Relaxed structures from a DFT study of these cases:
- Al on Ga's site with added F near the interface of amorphous HfO2 on amorphous InGaZnO4
- Al on Ga's site near the interface of amorphous HfO2 on amorphous InGaZnO4

They can include metastable forms and reference structures, such as a clean host or a free molecule. Learned potentials proposed many of the starting structures, and made any amorphous part.

A periodic cell (AlFGa19Hf40In20O160Zn20, charge -1), relaxed in r2SCAN:
261
Lattice="11 0 0 0 11 0 0 0 26.3517" pbc="T T T"
O 7.909 1.057 0.062
O 6.031 8.409 0.138
In 1.662 9.321 0.319
O 4.328 5.71 0.417
O 5.089 0.111 0.502
O 3.401 8.288 0.668
Ga 0.844 4.297 0.752
In 9.599 2.086 0.927
O 10.403 5.608 0.909
Zn 5.212 2.034 1.038
O 0.138 8 1.18
O 7.704 9.767 1.471
O 7.149 5.431 1.67
Zn 6.92 7.503 1.656
In 4.779 9.582 1.86
Zn 7.288 0.611 2.014
In 1.935 0.988 1.989
O 0.731 2.758 2.004
In 9.693 9.548 1.972
O 1.776 5.29 2.108
O 0.766 10.278 2.054
Ga 8.96 5.518 2.22
In 3.564 6.571 2.153
O 3.656 2.118 2.302
O 8.752 7.444 2.321
O 6.598 2.457 2.373
Ga 0.606 6.776 2.527
O 9.216 3.664 2.595
O 9.271 0.848 2.673
O 5.227 7.718 2.793
Zn 2.914 3.739 2.975
Zn 6.189 4.264 2.976
O 1.979 7.838 3.109
O 3.217 10.447 3.101
O 5.936 10.845 3.225
O 4.439 4.915 3.445
O 10.412 5.926 3.676
Zn 4.422 0.956 3.815
Zn 8.102 2.472 3.83
In 0.031 3.851 3.78
Ga 1.638 9.585 3.8
O 10.094 9.349 4.085
O 1.19 0.548 4.394
O 7.536 5.994 4.461
In 8.924 7.598 4.544
In 10.078 0.447 4.674
O 1.873 3.64 4.713
In 5.493 7.188 4.794
O 7.054 8.597 4.768
Ga 6.748 10.362 4.847
O 6.789 3.409 4.963
O 3.354 6.589 5.124
O 7.951 0.779 5.202
O 10.049 2.667 5.187
O 4.027 2.363 5.309
In 3.72 4.569 5.568
O 1.515 9.011 5.618
O 5.264 0.085 5.706
In 2.209 1.527 5.932
Ga 7.231 4.913 5.896
Zn 5.801 2.05 5.992
O 5.575 5.639 6.336
Ga 2.682 7.781 6.314
O 9.713 7.473 6.515
O 4.488 8.412 6.627
Zn 10.808 9.104 6.64
O 10.039 10.974 6.774
Ga 10.502 3.142 6.915
F 7.475 9.937 6.925
Ga 8.192 0.742 7.211
O 10.926 4.892 7.241
Ga 4.633 10.189 7.163
O 8.298 4.907 7.386
O 2.918 10.915 7.365
O 1.012 2.189 7.512
O 6.69 1.921 7.645
O 3.268 4.344 7.587
Al 9.635 6.095 7.587
Zn 5.42 7.027 7.737
O 1.986 7.21 7.937
O 9.297 2.275 7.985
Zn 1.621 5.258 8.022
O 7.11 7.297 8.611
O 0.363 9.427 8.579
O 5.545 10.379 8.696
Ga 2.143 10.072 8.847
In 10.502 0.603 8.873
In 7.662 3.408 8.909
O 8.416 0.037 9.039
Zn 2.098 2.322 9.125
In 7.378 9.256 9.107
Zn 5.461 1.246 9.292
Ga 4.179 4.534 9.28
O 4.399 6.492 9.294
O 10.056 6.57 9.263
O 3.978 2.631 9.514
Ga 2.695 7.197 9.747
O 1.481 0.491 9.764
O 6.045 4.567 9.821
O 3.329 9.026 9.772
Ga 10.721 8.263 9.896
O 2.295 5.244 9.984
O 6.892 2.046 10.383
In 6.31 6.645 10.513
O 9.213 9 10.594
O 8.759 3.989 10.662
O 10.038 1.35 10.836
Ga 9.548 5.644 10.808
O 1.211 7.77 10.859
O 6.308 8.854 10.916
O 1.58 2.653 11.036
Ga 4.629 9.672 11.028
O 4.793 0.481 11.061
In 8.131 0.588 11.205
In 3.593 1.988 11.619
Ga 1.756 4.41 11.634
O 8.152 6.473 11.646
Zn 0.77 0.745 11.662
Zn 6.852 3.416 11.745
O 10.967 5.048 11.835
O 3.64 4.049 12
O 4.915 6.792 12.057
In 9.805 3.052 12.363
O 0.511 9.983 12.514
In 8.617 8.465 12.556
O 4.069 9.299 12.745
Ga 1.131 8.264 12.775
O 7.916 2.099 12.899
Ga 4.579 5.279 12.907
O 7.996 10.49 12.943
O 6.259 4.47 13.223
O 2.742 1.051 13.285
O 2.044 6.69 13.343
O 10.457 7.471 13.267
O 10.889 1.6 13.379
Zn 5.525 8.186 13.391
O 1.372 3.978 13.563
Zn 7.775 5.828 13.717
O 9.437 4.541 13.939
O 7.286 7.689 13.899
Zn 10.523 10.68 13.959
Hf 0.227 5.702 14.06
Zn 3.245 10.298 14.129
Hf 1.559 2.198 14.452
Hf 7.529 0.898 14.571
O 4.256 5.447 14.735
O 1.847 8.819 14.751
O 5.73 2.204 15.067
Hf 3.002 7.13 15.203
O 4.752 8.159 15.272
O 9.126 10.842 15.288
Hf 5.687 4.181 15.394
O 0.816 0.287 15.54
O 8.555 2.31 15.683
O 7.367 5.171 15.669
O 6.199 10.789 15.73
O 1.653 5.671 15.757
O 3.019 2.618 15.864
O 10.216 5.989 15.86
O 0.266 2.762 15.961
O 3.465 10.675 16.032
Hf 9.203 4.247 16.152
Hf 10.116 1.13 16.525
Hf 4.615 1.209 16.517
Hf 5.871 8.992 16.712
Hf 1.358 9.678 16.707
O 7.55 8.009 16.917
O 2.454 7.806 17.123
O 10.838 8.217 17.127
O 5.45 4.237 17.35
Hf 0.63 6.368 17.396
Hf 1.824 3.304 17.486
O 10.919 4.316 17.624
O 10.525 10.569 17.798
O 8.345 4.579 17.941
O 5.125 7.365 17.894
O 5.917 1.436 18.053
Hf 6.761 6.062 18.129
Hf 9.07 8.712 18.123
O 9.398 1.946 18.256
O 3.521 2.226 18.279
O 2.318 10.234 18.336
O 2.143 5.114 18.531
O 5.158 9.88 18.498
O 8.011 10.37 18.552
O 1.075 1.953 18.678
Hf 3.594 8.463 18.987
Hf 5.26 3.178 19.161
O 8.139 7.146 19.186
Hf 9.858 3.749 19.269
O 10.62 6.099 19.299
Hf 9.705 0.396 19.606
Hf 6.347 0.204 19.731
Hf 2.601 0.805 19.681
O 5.864 5.263 19.7
O 1.705 7.748 19.68
O 10.008 8.876 19.966
O 6.885 2.486 20.181
Hf 1.408 5.741 20.349
O 4.603 1.234 20.386
O 8.664 4.747 20.515
O 0.54 0.123 20.598
O 4.296 7.56 20.643
O 3.033 9.893 20.614
O 9.735 2.169 20.726
O 0.453 4.008 20.721
O 4.188 3.79 20.792
O 8.146 0.125 20.909
Hf 9.282 6.661 20.881
Hf 0.824 9.086 21.017
O 2.293 1.952 21.396
O 6.011 9.883 21.441
Hf 4.686 5.69 21.577
Hf 7.576 3.532 21.742
O 0.18 6.987 21.738
Hf 0.4 2.217 21.87
O 7.936 7.785 21.863
O 2.565 5.904 21.973
Hf 4.147 2.296 22.329
O 6.517 5.174 22.29
Hf 4.204 9.205 22.253
Hf 7.92 9.738 22.377
O 2.091 8.663 22.601
O 10.09 9.509 22.569
O 8.953 5.571 22.842
O 4.066 0.206 22.854
O 6.191 2.404 22.892
O 5.088 7.353 23.084
O 8.78 2.822 23.219
O 4.151 4.245 23.217
Hf 1.541 6.934 23.436
O 0.617 0.791 23.463
O 0.436 3.369 23.533
Hf 7.252 6.689 23.56
O 8.516 0.084 24.002
O 7.222 8.735 24.099
O 3.245 2.079 24.326
Hf 9.699 4.394 24.322
Hf 10.414 10.367 24.36
O 3.979 9.247 24.497
O 6.12 0.296 24.625
Hf 7.359 1.947 24.55
O 0.102 5.999 24.594
O 2.958 6.32 24.687
Hf 4.122 0.21 24.904
O 5.896 5.839 24.904
O 0.641 8.605 24.915
Hf 1.197 2.029 25.018
Hf 3.972 4.331 25.18
O 8.51 6.358 25.234
Hf 4.582 7.411 25.311
O 8.187 3.625 25.508
O 5.525 3.083 25.781
O 9.304 9.203 25.823
Hf 7.304 9.973 25.777
O 10.81 0.738 25.942
O 10.713 3.307 25.941
Hf 10.16 7.259 25.862
O 2.234 3.675 26.04
O 2.369 0.349 26.184
Zn 6.795 4.757 26.26

A periodic cell (AlFGa19Hf40In20O160Zn20, charge -1), relaxed in r2SCAN:
261
Lattice="11 0 0 0 11 0 0 0 26.3517" pbc="T T T"
O 7.888 1.069 0.063
O 6.049 8.389 0.113
In 1.719 9.306 0.245
O 4.376 5.699 0.43
O 5.189 0.085 0.474
Ga 0.845 4.325 0.701
O 3.438 8.26 0.667
O 10.342 5.559 0.811
In 9.572 2.11 0.923
Zn 5.23 2.03 1.015
O 0.206 7.932 1.123
O 7.611 9.793 1.532
Zn 6.948 7.449 1.589
O 7.165 5.393 1.683
In 4.859 9.559 1.827
In 1.878 1.028 1.916
In 9.677 9.535 1.871
O 0.739 10.273 1.862
O 0.718 2.814 1.961
O 1.827 5.352 1.968
Zn 7.256 0.604 2.09
O 3.641 2.153 2.204
Ga 8.993 5.479 2.173
In 3.637 6.588 2.194
O 8.763 7.436 2.267
O 6.586 2.413 2.402
Ga 0.664 6.766 2.486
O 9.206 3.628 2.622
O 9.249 0.828 2.667
O 5.346 7.74 2.801
O 3.208 10.443 2.82
Zn 2.962 3.777 2.913
Zn 6.215 4.225 2.993
O 1.997 7.82 3.131
O 5.844 10.841 3.432
O 4.493 4.906 3.485
O 10.433 5.883 3.558
Ga 1.64 9.613 3.589
Zn 4.231 0.931 3.725
In 0.089 3.825 3.778
Zn 8.143 2.442 3.874
O 10.276 9.264 3.927
O 1.214 0.599 4.105
O 7.577 5.982 4.497
In 9.082 7.548 4.489
In 10.178 0.347 4.608
O 1.976 4.009 4.574
In 5.734 7.211 4.797
Ga 6.826 10.387 4.896
O 6.771 3.301 5.036
O 3.62 6.836 5.022
O 7.279 8.652 5.036
O 10.21 2.613 5.189
O 8.158 0.694 5.262
O 3.709 1.727 5.39
O 2.07 9.453 5.438
In 3.608 4.822 5.583
Ga 7.254 4.846 5.918
In 1.997 0.581 6.124
Zn 5.376 2.2 6.077
Ga 2.936 8.033 6.201
O 5.613 5.607 6.345
O 10.077 7.165 6.258
O 5.963 0.123 6.368
O 10.895 10.7 6.508
O 4.721 8.496 6.731
Zn 0.208 8.732 6.798
Ga 10.665 3.036 6.939
Ga 7.704 1.098 7.099
O 0.074 4.739 7.434
O 8.366 4.982 7.385
O 1.752 7.469 7.474
Ga 4.879 10.158 7.513
O 0.994 1.884 7.632
O 3.241 4.494 7.597
Al 9.831 6.022 7.55
O 9.182 2.25 7.746
O 6.418 2.361 7.686
Zn 5.488 6.977 7.748
O 3.155 10.762 7.74
Zn 1.707 5.619 8.139
F 9.568 8.731 8.163
O 8.277 10.912 8.355
In 10.342 0.366 8.466
O 7.109 7.279 8.702
In 7.79 3.542 8.914
O 0.685 9.691 8.926
O 5.705 10.405 9.107
Zn 2.014 2.266 9.205
In 7.652 9.164 9.23
Ga 4.176 4.541 9.279
O 4.437 6.453 9.262
O 10.26 6.56 9.252
Ga 2.427 10.054 9.323
Zn 5.505 1.4 9.446
O 3.933 2.682 9.572
Ga 10.812 8.337 9.868
O 6.074 4.524 10.004
O 2.373 5.373 10.125
O 3.643 8.912 10.058
O 7.154 2.036 10.263
O 2.254 0.519 10.373
O 10.088 0.977 10.443
Ga 3.092 7.151 10.536
O 9.005 3.983 10.589
In 6.295 6.629 10.563
O 9.298 9.039 10.686
Ga 9.633 5.702 10.767
O 1.295 2.763 10.971
O 1.302 7.867 10.979
O 6.529 8.783 11.107
Ga 4.967 9.859 11.097
In 8.255 0.651 11.296
O 5.148 0.69 11.365
Zn 0.661 0.641 11.547
In 3.461 1.845 11.615
O 8.174 6.429 11.611
Zn 6.764 3.368 11.694
Ga 1.692 4.407 11.655
O 10.984 5.223 11.919
O 4.515 6.761 11.878
O 3.495 3.921 12.144
In 9.866 3.21 12.408
In 8.545 8.446 12.549
O 0.404 10.008 12.605
O 4.254 9.444 12.787
O 7.932 2.173 12.868
Ga 4.455 5.242 12.879
Ga 1.026 8.313 12.861
O 8.095 10.531 13.01
O 6.178 4.536 13.14
O 10.794 1.576 13.229
O 2.709 1.058 13.379
O 1.999 6.728 13.41
O 10.377 7.512 13.37
Zn 5.512 8.256 13.482
O 1.199 3.947 13.602
Zn 7.766 5.778 13.682
O 7.202 7.606 13.852
Zn 10.272 10.718 13.917
O 9.392 4.59 13.976
Hf 0.205 5.747 14.112
Zn 3.257 10.318 14.146
Hf 1.438 2.145 14.459
Hf 7.439 0.975 14.593
O 4.244 5.528 14.707
O 1.853 8.866 14.76
O 5.666 2.269 15.054
Hf 2.975 7.163 15.248
O 4.713 8.216 15.326
Hf 5.659 4.246 15.384
O 8.989 10.882 15.368
O 0.698 0.333 15.539
O 8.449 2.354 15.701
O 7.339 5.197 15.663
O 6.114 10.843 15.719
O 1.634 5.69 15.803
O 2.891 2.636 15.859
O 0.109 2.803 15.942
O 10.184 6.022 15.907
O 3.383 10.73 16.069
Hf 9.188 4.267 16.177
Hf 4.533 1.276 16.509
Hf 10.016 1.155 16.557
Hf 1.318 9.737 16.699
Hf 5.837 9.058 16.763
O 7.516 8.067 16.915
O 2.41 7.85 17.145
O 10.807 8.267 17.126
O 5.38 4.274 17.326
Hf 0.597 6.417 17.428
Hf 1.762 3.347 17.482
O 10.886 4.349 17.647
O 10.467 10.604 17.825
O 8.304 4.616 17.947
O 5.095 7.412 17.91
O 5.851 1.47 18.038
Hf 6.738 6.11 18.131
Hf 9.04 8.761 18.127
O 9.331 1.989 18.285
O 3.468 2.276 18.273
O 2.254 10.264 18.35
O 2.111 5.147 18.546
O 5.107 9.92 18.531
O 7.955 10.407 18.563
O 1.023 1.978 18.666
Hf 3.543 8.501 19
Hf 5.217 3.217 19.145
O 8.11 7.185 19.183
Hf 9.818 3.789 19.287
O 10.585 6.133 19.311
Hf 9.659 0.435 19.63
Hf 6.305 0.248 19.745
Hf 2.555 0.841 19.677
O 5.83 5.296 19.685
O 1.663 7.775 19.69
O 9.972 8.91 19.974
O 6.841 2.512 20.167
O 4.558 1.269 20.378
Hf 1.379 5.767 20.362
O 8.623 4.788 20.522
O 0.497 0.165 20.608
O 2.99 9.925 20.617
O 9.681 2.215 20.749
O 0.42 4.035 20.717
O 4.261 7.594 20.651
O 4.157 3.826 20.781
O 8.106 0.169 20.926
Hf 9.254 6.699 20.893
Hf 0.787 9.121 21.032
O 2.263 1.989 21.388
O 5.98 9.918 21.444
Hf 4.67 5.717 21.573
Hf 7.549 3.544 21.736
O 0.155 7.018 21.747
Hf 0.369 2.244 21.867
O 7.9 7.823 21.859
O 2.546 5.928 21.977
Hf 4.176 9.221 22.249
Hf 4.124 2.328 22.314
O 6.504 5.199 22.273
Hf 7.893 9.773 22.393
O 2.071 8.685 22.602
O 10.063 9.539 22.571
O 4.028 0.222 22.842
O 8.94 5.614 22.849
O 6.165 2.426 22.879
O 5.076 7.38 23.083
O 8.739 2.865 23.239
O 4.142 4.28 23.203
O 0.592 0.807 23.447
Hf 1.526 6.954 23.439
O 0.414 3.394 23.516
Hf 7.24 6.716 23.556
O 8.509 0.111 24.017
O 7.235 8.765 24.115
O 3.254 2.115 24.296
Hf 9.679 4.417 24.339
Hf 10.393 10.402 24.373
O 3.962 9.263 24.507
O 6.117 0.311 24.575
Hf 7.329 1.985 24.565
O 0.085 6.018 24.579
O 2.943 6.331 24.7
Hf 4.122 0.238 24.872
O 5.88 5.834 24.877
O 0.607 8.624 24.888
Hf 1.191 2.045 24.994
Hf 3.976 4.338 25.166
O 8.476 6.379 25.237
Hf 4.575 7.412 25.307
O 8.188 3.638 25.55
O 5.537 3.065 25.745
Hf 7.261 10.022 25.796
O 10.806 0.769 25.928
O 10.712 3.3 25.908
Hf 10.146 7.266 25.857
O 9.292 9.249 25.912
O 2.231 3.685 25.995
O 2.382 0.374 26.117
Zn 6.778 4.785 26.253

A periodic cell (AlFGa19Hf40In20O160Zn20, charge -1), relaxed in r2SCAN:
261
Lattice="11 0 0 0 11 0 0 0 26.3517" pbc="T T T"
O 7.904 1.087 0.061
O 6.056 8.397 0.097
In 1.723 9.313 0.247
O 4.377 5.7 0.421
O 5.207 0.096 0.464
Ga 0.838 4.325 0.703
O 3.443 8.267 0.655
O 10.341 5.555 0.804
In 9.599 2.09 0.946
Zn 5.243 2.039 1.025
O 0.207 7.933 1.125
O 7.615 9.804 1.525
Zn 6.948 7.426 1.553
O 7.169 5.379 1.665
In 4.881 9.563 1.811
In 1.882 1.042 1.905
In 9.678 9.526 1.875
O 0.741 10.279 1.86
O 0.709 2.817 1.962
O 1.829 5.358 1.964
Zn 7.267 0.609 2.108
O 3.643 2.173 2.2
Ga 8.995 5.468 2.166
In 3.636 6.593 2.178
O 8.755 7.423 2.25
O 6.583 2.406 2.433
Ga 0.669 6.772 2.493
O 9.208 3.624 2.628
O 9.257 0.816 2.681
O 5.352 7.733 2.766
O 3.221 10.474 2.761
Zn 2.974 3.794 2.917
Zn 6.245 4.228 3.012
O 2.007 7.831 3.12
O 5.842 10.826 3.43
O 4.515 4.915 3.49
O 10.439 5.887 3.561
Ga 1.688 9.634 3.563
Zn 4.241 0.94 3.715
In 0.084 3.816 3.799
Zn 8.172 2.43 3.91
O 10.259 9.232 3.924
O 1.201 0.603 4.095
O 7.566 5.921 4.462
In 9.065 7.516 4.473
In 10.177 0.303 4.625
O 1.978 4.032 4.569
In 5.733 7.162 4.746
Ga 6.81 10.355 4.901
O 3.629 6.851 5
O 7.248 8.613 5.031
O 6.801 3.268 5.082
O 10.195 2.596 5.199
O 8.151 0.652 5.265
O 3.706 1.738 5.379
O 2.239 9.527 5.362
In 3.607 4.842 5.582
Ga 7.275 4.828 5.935
In 1.999 0.573 6.106
Zn 5.367 2.199 6.085
Ga 2.96 8.064 6.171
O 5.62 5.607 6.323
O 9.848 7.148 6.336
O 5.939 0.105 6.363
O 10.898 10.588 6.502
O 4.732 8.468 6.784
Zn 0.131 8.636 6.821
Ga 10.642 3.077 6.96
Ga 7.679 1.089 7.092
O 1.705 7.501 7.371
O 8.254 5.069 7.478
Ga 4.847 10.152 7.51
O 0.952 1.8 7.613
O 3.224 4.62 7.598
O 9.136 2.242 7.716
O 6.384 2.334 7.713
O 0.034 4.609 7.72
Zn 5.547 6.946 7.733
O 3.12 10.735 7.742
Al 9.019 6.733 7.861
Zn 1.543 5.645 7.98
F 9.368 8.624 8.133
O 8.288 10.885 8.313
In 10.342 0.38 8.432
O 7.319 7.264 8.588
In 7.816 3.525 8.913
O 0.583 9.62 8.948
O 5.685 10.407 9.1
Zn 1.938 2.328 9.17
Ga 4.127 4.595 9.279
O 4.54 6.51 9.29
In 7.561 9.245 9.293
Ga 2.341 10.046 9.297
Zn 5.48 1.448 9.444
O 10.112 6.681 9.367
O 3.876 2.726 9.544
O 6.069 4.517 10.021
O 3.576 8.923 10.043
Ga 10.794 8.363 10.06
O 2.441 5.423 10.166
O 2.171 0.522 10.332
O 7.154 2.016 10.27
O 10.087 1 10.415
In 6.311 6.586 10.587
Ga 3.114 7.169 10.573
O 8.916 3.986 10.692
O 9.226 9.128 10.726
Ga 9.613 5.683 10.815
O 1.299 2.799 10.97
O 6.433 8.717 11.04
O 1.306 7.872 11.067
Ga 4.903 9.868 11.068
O 5.064 0.696 11.308
In 8.289 0.666 11.322
Zn 0.629 0.625 11.544
In 3.39 1.86 11.57
Zn 6.829 3.396 11.689
Ga 1.705 4.443 11.653
O 8.161 6.463 11.65
O 10.989 5.228 11.932
O 4.523 6.759 11.923
O 3.473 3.906 12.203
In 9.891 3.215 12.453
In 8.554 8.476 12.613
O 0.32 9.972 12.577
O 4.232 9.442 12.766
O 7.954 2.175 12.888
Ga 4.461 5.221 12.896
Ga 1.036 8.319 12.939
O 7.933 10.527 12.996
O 10.805 1.555 13.222
O 6.192 4.538 13.157
O 2.682 1.04 13.353
O 1.998 6.698 13.445
O 10.37 7.508 13.404
Zn 5.487 8.24 13.452
O 1.161 3.932 13.616
Zn 7.757 5.799 13.713
O 7.185 7.63 13.878
O 9.381 4.602 13.997
Zn 10.345 10.718 13.976
Hf 0.205 5.736 14.139
Zn 3.279 10.327 14.145
Hf 1.452 2.14 14.464
Hf 7.422 0.962 14.583
O 4.252 5.514 14.73
O 1.85 8.861 14.742
O 5.658 2.256 15.056
Hf 2.982 7.14 15.26
O 4.702 8.219 15.309
O 8.989 10.878 15.338
Hf 5.67 4.233 15.391
O 0.693 0.321 15.528
O 8.439 2.35 15.706
O 7.339 5.208 15.691
O 6.104 10.835 15.728
O 1.639 5.667 15.828
O 2.894 2.629 15.86
O 0.105 2.786 15.945
O 10.186 6.017 15.929
O 3.369 10.73 16.061
Hf 9.187 4.258 16.19
Hf 4.538 1.264 16.517
Hf 10.002 1.153 16.554
Hf 1.32 9.735 16.709
Hf 5.839 9.04 16.752
O 7.52 8.054 16.915
O 2.41 7.854 17.139
O 10.811 8.263 17.128
O 5.381 4.262 17.329
Hf 0.6 6.413 17.444
Hf 1.768 3.347 17.485
O 10.89 4.339 17.654
O 10.478 10.602 17.811
O 5.094 7.401 17.897
O 5.86 1.467 18.04
O 8.307 4.601 17.96
Hf 6.747 6.1 18.124
Hf 9.042 8.752 18.127
O 9.333 1.978 18.284
O 3.474 2.27 18.271
O 2.257 10.266 18.351
O 5.112 9.915 18.517
O 2.116 5.142 18.555
O 7.964 10.402 18.553
O 1.029 1.984 18.677
Hf 3.552 8.498 19.001
Hf 5.224 3.213 19.15
O 8.117 7.177 19.183
Hf 9.828 3.773 19.294
O 10.59 6.132 19.315
Hf 9.674 0.42 19.629
Hf 6.315 0.245 19.741
Hf 2.563 0.842 19.683
O 5.839 5.291 19.681
O 1.669 7.772 19.685
O 9.978 8.926 19.968
O 6.85 2.512 20.17
O 4.567 1.27 20.377
Hf 1.385 5.764 20.37
O 8.635 4.779 20.524
O 0.514 0.159 20.606
O 4.269 7.592 20.644
O 3.003 9.924 20.613
O 9.702 2.198 20.741
O 0.422 4.037 20.727
O 4.16 3.828 20.781
O 8.114 0.166 20.917
Hf 9.257 6.689 20.898
Hf 0.794 9.118 21.031
O 2.27 1.989 21.391
O 5.987 9.919 21.438
Hf 4.675 5.719 21.573
Hf 7.548 3.55 21.739
O 0.158 7.02 21.746
Hf 0.376 2.241 21.873
O 7.909 7.825 21.855
O 2.551 5.934 21.979
Hf 4.184 9.229 22.25
Hf 4.13 2.334 22.317
O 6.508 5.209 22.27
Hf 7.903 9.774 22.39
O 2.078 8.69 22.599
O 10.072 9.54 22.567
O 4.039 0.23 22.841
O 8.943 5.617 22.847
O 6.172 2.434 22.882
O 5.078 7.389 23.08
O 8.761 2.858 23.217
O 4.147 4.285 23.201
O 0.6 0.807 23.447
Hf 1.527 6.961 23.443
O 0.427 3.396 23.517
Hf 7.245 6.725 23.559
O 8.523 0.116 24.014
O 7.242 8.775 24.107
O 3.261 2.123 24.295
Hf 9.688 4.416 24.331
Hf 10.403 10.4 24.374
O 3.971 9.273 24.502
O 6.13 0.319 24.567
Hf 7.351 1.985 24.555
O 0.087 6.019 24.577
O 2.944 6.335 24.697
Hf 4.134 0.247 24.873
O 5.882 5.844 24.871
O 0.616 8.623 24.887
Hf 1.196 2.045 24.997
Hf 3.971 4.338 25.166
O 8.477 6.403 25.233
Hf 4.576 7.418 25.299
O 8.174 3.663 25.504
O 5.531 3.072 25.752
Hf 7.271 10.034 25.793
O 10.82 0.761 25.929
O 10.703 3.292 25.908
Hf 10.15 7.268 25.858
O 9.3 9.253 25.909
O 2.224 3.688 25.994
O 2.391 0.382 26.111
Zn 6.762 4.775 26.245
